Calculated properties

r2SCAN+rVV10 run on a 4-layer stack of H-MoTe2 in AbA BcB CbC BcB stacking, sites lettered from the bottom, anions in capitals finished: lattice constant a (taken from the isolated layer and kept fixed) = 3.536 Å
LDA run on bilayer α-In₂Se₃ with oppositely polarized layers (tetrahedral sides inward) sliding from AcBbA BcCaB into AcBbA CaAbC registry, at -1% biaxial strain, sites lettered from the bottom, anions in capitals (remark: not checked against measurements; a layer's own planes slip at some shifts, so it may keep its form only by symmetry) finished: lattice parameter fixed to that of the isolated monolayer at the same strain = 3.942 Å, change in the vacuum-to-vacuum electric potential difference, top minus bottom = 35.7 mV, 2D ferroelectric polarization (half the magnitude of the out-of-plane dipole change per area on switching) = 0.158 pC/m, ideal interlayer shear strength = 330 MPa